Simulation summary

| Formula | Space group | System | Theory | Remark | γ_surf [J m⁻²] |
|---|---|---|---|---|---|
| Co₂PtSi₂ | #127 | (100) facet, thickness t = 13.2 Å | DFT (r2SCAN) | doubtful: a missing or small moment may come from starting with too little spin, or none | 2.11 |
| Rb₂HgGeSe₄ | #82 | (100) facet, thickness t = 7.7 Å | mBEEF | doubtful: it includes the strain energy of another functional's geometry | 0.16 |
| Rb₂CdSbH | #11 | (010) facet, thickness t = 4.7 Å | HISS+SOC | doubtful: it includes the strain energy of another functional's geometry | 0.30 |
| ScHfIrPd | #216 | (110) facet, thickness t = 9.2 Å | DFT-PBEsol | - | 1.56 |
| Tl₂PdClBr₃ | #38 | (010) facet, thickness t = 15.2 Å | optB88-vdW | doubtful: it includes the strain energy of another functional's geometry | 0.30 |
| BaCaCdPAs | Cmc21 | (110) surface, 12.7 Å film | BEEF-vdW | doubtful: it includes the strain energy of another functional's geometry | 0.85 |
| W2Pt3Pd | Pmm2 | (110) surface, 4.5 Å film | hybrid DFT (HSE06) | doubtful: it includes the strain energy of another functional's geometry | 2.10 |
| Hf₃Se₄ | #12 | (110) facet, thickness t = 13.7 Å | rev-vdW-DF2 | doubtful: it includes the strain energy of another functional's geometry | 1.01 |
| Cr₃C | #62 | (001) facet, thickness t = 6.7 Å | MACE-MPA-0 (machine-learned potential) | - | 3.32 |
| Sc₄FeRh₃ | #139 | (100) facet, thickness t = 11.2 Å | DFT-PBEsol | - | 1.98 |
| Al2MoO6 | P42/mnm | (001) surface, 12.9 Å film | hybrid DFT (HSE06) | - | 1.44 |
| Ir₅Pt | #65 | (100) facet, thickness t = 7.7 Å | MS-B86bl | doubtful: it includes the strain energy of another functional's geometry | 3.07 |
| La2SbSe | R-3m | (11-20) surface, 11.1 Å film | vdW-DF-cx | doubtful: it includes the strain energy of another functional's geometry | 1.12 |
| Ga₃NP₂ | #44 | (010) facet, thickness t = 5.5 Å | mBEEF | doubtful: it includes the strain energy of another functional's geometry | 0.95 |
| SnSi₄C₂Ge₃ | #44 | (100) facet, thickness t = 7.0 Å | GAM | doubtful: it includes the strain energy of another functional's geometry | 0.63 |
| MgBi₂O₆ | #136 | (001) facet, thickness t = 9.8 Å | PBEsol+D3(BJ) | - | 2.02 |
| SrTa₂O₆ | #162 | (112̄0) facet, thickness t = 5.3 Å | MACE-MPA-0 (machine-learned potential) | - | 0.73 |
| LaAl₂C₂ | #164 | (101̄1) facet, thickness t = 11.0 Å | MACE-MPA-0 (machine-learned potential) | - | 1.07 |
| WPt₄ | #87 | (110) facet, thickness t = 4.4 Å | hybrid DFT (HSE06) | doubtful: it includes the strain energy of another functional's geometry | 2.41 |
| Hf₂CoSn | #11 | (100) facet, thickness t = 10.9 Å | optB88-vdW | doubtful: it includes the strain energy of another functional's geometry | 1.43 |
| LaScSe2 | R-3m | (11-20) surface, 4.0 Å film | HSE12s | doubtful: it includes the strain energy of another functional's geometry | 0.81 |
| SrBiO₂Br | #11 | (010) facet, thickness t = 10.6 Å | DFT (LDA) | doubtful: it includes the strain energy of another functional's geometry | 0.69 |
| BaPdCuSb₂ | #129 | (100) facet, thickness t = 7.0 Å | hybrid DFT (HSE06) | doubtful: it includes the strain energy of another functional's geometry | 0.75 |
| GeTe | #83 | (110) facet, thickness t = 13.8 Å | vdW-DF3-opt2 | - | 0.30 |